First-principles data

Sn14RuTe13 [R-3] | DFT (PBEsol) | incompressibility 49 GPa
DyRh2B2 [I4/mmm] | r2SCAN meta-GGA | atomic volume 14 Å^3/atom